Computed values

Q: What does HSE06+SOC give for the InGaSb (In fraction 0.0625)–AlGaSb (Al fraction 0.4375) heterointerface (substrate: GaSb(001))?
A: The CBO (second layer − the first layer) is 0.404 eV, the VBO (first layer − the second layer) is 0.216 eV, the calculated band gap E_g of the first layer is 0.499 eV and the calculated band gap E_g of the second layer is 1.12 eV.

Q: What does HSE06+SOC give for the AlGaP (Al fraction 0.1875)–InAlP (In fraction 0.0625) heterointerface (substrate: Al0.1875Ga0.8125P(001))?
A: The CBO (second layer − the first layer) is -0.475 eV, the VBO (first layer − the second layer) is 0.391 eV, the calculated band gap E_g of the first layer is 2.24 eV and the calculated band gap E_g of the second layer is 2.16 eV.

Task: estimate the HSE06+SOC result for the magnesium sulfide–cadmium sulfide heterointerface (substrate: CdS(110)).
Answer: CBO (second layer − the first layer) -1.23 eV, VBO (first layer − the second layer) -0.664 eV, calculated band gap E_g of the first layer 4.00 eV and calculated band gap E_g of the second layer 2.11 eV

Q: What does HSE06+SOC give for the Zn0.25Mg0.75S0.4375Te0.5625–ZnSeTe (Te fraction 0.8125) heterointerface (substrate: ZnTe(001))?
A: The CBO (second layer − the first layer) is -0.0324 eV, the VBO (first layer − the second layer) is -0.728 eV, the calculated band gap E_g of the first layer is 2.54 eV and the calculated band gap E_g of the second layer is 1.78 eV.

Task: estimate the HSE06+SOC result for GaN/In0.125Al0.875N on GaN(0001).
Answer: CBO (second layer − the first layer) 0.652 eV, calculated band gap E_g of the first layer 3.22 eV and calculated band gap E_g of the second layer 4.34 eV

Q: What does HSE06+SOC give for the indium phosphide–InAsP (P fraction 0.375) heterointerface (substrate: GaAs0.375Sb0.625(001))?
A: The CBO (second layer − the first layer) is -0.289 eV, the VBO (first layer − the second layer) is -0.314 eV, the calculated band gap E_g of the first layer is 1.29 eV and the calculated band gap E_g of the second layer is 0.688 eV.

Q: What does a dielectric-dependent hybrid+SOC give for the barium stannate–Ba0.5Pb0.5SnO3 heterointerface (substrate: YInO3(001)) (remark: this method failed a lab check: barrier for electrons)?
A: The CBO (second layer − the first layer) is 0.200 eV.

Q: What does HSE06+SOC give for Ge/Si0.03125Ge0.96875 on Ge(110)?
A: The CBO (second layer − the first layer) is -0.0139 eV, the VBO (first layer − the second layer) is 0.0214 eV, the calculated band gap E_g of the first layer is 0.716 eV and the calculated band gap E_g of the second layer is 0.724 eV.

Task: estimate the HSE06+SOC result for the ZnCdSe (Zn fraction 0.1875)–Hg0.125Cd0.5Mg0.375S0.4375Se0.5625 heterointerface (substrate: Zn0.25Cd0.75Se(001)).
Answer: CBO (second layer − the first layer) 0.171 eV, VBO (first layer − the second layer) 0.310 eV, calculated band gap E_g of the first layer 1.49 eV and calculated band gap E_g of the second layer 1.97 eV

Q: What does HSE06+SOC give for InAs0.625P0.375/In0.75Al0.25As on InP(001)?
A: The CBO (second layer − the first layer) is 0.174 eV, the VBO (first layer − the second layer) is 0.00758 eV, the calculated band gap E_g of the first layer is 0.697 eV and the calculated band gap E_g of the second layer is 0.878 eV.

Task: estimate the HSE06+SOC result for the gallium antimonide–In0.5Ga0.5As0.375Sb0.625 heterointerface (substrate: GaSb(001)).
Answer: CBO (second layer − the first layer) -0.437 eV, VBO (first layer − the second layer) 0.131 eV, calculated band gap E_g of the first layer 0.589 eV and calculated band gap E_g of the second layer 0.284 eV

Task: estimate the a dielectric-dependent hybrid+SOC result for the lanthanum scandate–Ba0.5Sr0.5TiO3 heterointerface (substrate: NdScO3(001)) (remark: this method failed a lab check: barrier for electrons).
Answer: CBO (second layer − the first layer) -2.62 eV

Q: What does HSE06+SOC give for the InGaSb (In fraction 0.5625)–indium antimonide heterointerface (substrate: In0.5625Ga0.4375Sb(001))?
A: The CBO (second layer − the first layer) is 0.0533 eV, the VBO (first layer − the second layer) is -0.113 eV, the calculated band gap E_g of the first layer is 0.174 eV and the calculated band gap E_g of the second layer is 0.115 eV.

Q: What does HSE06+SOC give for the AlGaP (Al fraction 0.0625)–In0.1875Ga0.8125As0.375P0.625 heterointerface (substrate: GaP(110))?
A: The CBO (second layer − the first layer) is -0.302 eV, the VBO (first layer − the second layer) is -0.499 eV, the calculated band gap E_g of the first layer is 2.22 eV and the calculated band gap E_g of the second layer is 1.42 eV.

Task: estimate the HSE06+SOC result for Al0.8125Ga0.1875As/Al0.1875Ga0.8125As0.625P0.375 on GaAs(001).
Answer: CBO (second layer − the first layer) 0.104 eV, VBO (first layer − the second layer) -0.251 eV, calculated band gap E_g of the first layer 1.97 eV and calculated band gap E_g of the second layer 1.82 eV

Task: estimate the HSE06+SOC result for GaSb/In0.8125Al0.1875As0.6875Sb0.3125 on GaSb(001).
Answer: CBO (second layer − the first layer) -0.540 eV, VBO (first layer − the second layer) 0.375 eV, calculated band gap E_g of the first layer 0.589 eV and calculated band gap E_g of the second layer 0.424 eV

Task: estimate the HSE06+SOC result for GaAs0.75P0.25/AlAs on AlAs(001).
Answer: CBO (second layer − the first layer) -0.0104 eV, VBO (first layer − the second layer) 0.535 eV, calculated band gap E_g of the first layer 1.47 eV and calculated band gap E_g of the second layer 1.99 eV

Task: estimate the a dielectric-dependent hybrid+SOC result for the β-(Al0.75Ga0.25)2O3–β-(Al0.625Ga0.375)2O3 heterointerface (substrate: β-Al0.5Ga1.5O3(001)).
Answer: CBO (second layer − the first layer) -0.159 eV, calculated band gap E_g of the first layer 6.75 eV and calculated band gap E_g of the second layer 6.49 eV

Q: What does HSE06+SOC give for InAs0.875P0.125/In0.8125Ga0.1875As0.125P0.875 on InP(001)?
A: The CBO (second layer − the first layer) is 0.402 eV, the VBO (first layer − the second layer) is 0.410 eV, the calculated band gap E_g of the first layer is 0.447 eV and the calculated band gap E_g of the second layer is 1.26 eV.

Q: What does a dielectric-dependent hybrid+SOC give for AgNbO3/K0.5Ag0.5Ta0.75Sb0.25O3 on K0.5Ag0.5Ta0.75Sb0.25O3(001) (remark: this method failed a lab check: barrier for electrons)?
A: The CBO (second layer − the first layer) is 0.841 eV.

Q: What does a dielectric-dependent hybrid+SOC give for the LaGa0.75Sc0.25O3–strontium stannate heterointerface (substrate: SrHf0.5Ge0.5O3(001)) (remark: this method failed a lab check: barrier for electrons)?
A: The CBO (second layer − the first layer) is -2.59 eV.

Task: estimate the HSE06+SOC result for the In0.375Al0.0625Ga0.5625P–GaAsP (P fraction 0.0625) heterointerface (substrate: GaAs0.9375P0.0625(001)).
Answer: CBO (second layer − the first layer) -0.251 eV, VBO (first layer − the second layer) -0.441 eV, calculated band gap E_g of the first layer 2.08 eV and calculated band gap E_g of the second layer 1.38 eV

Q: What does a dielectric-dependent hybrid+SOC give for the PbZr0.5Ti0.5O3–lanthanum scandate heterointerface (substrate: KNbO3(001)) (remark: this method failed a lab check: barrier for electrons)?
A: The CBO (second layer − the first layer) is 2.10 eV.

Q: What does HSE06+SOC give for the In0.25Al0.1875Ga0.5625As–AlGaAs (Al fraction 0.1875) heterointerface (substrate: GaAs(001))?
A: The CBO (second layer − the first layer) is 0.158 eV, the VBO (first layer − the second layer) is 0.111 eV, the calculated band gap E_g of the first layer is 1.26 eV and the calculated band gap E_g of the second layer is 1.53 eV.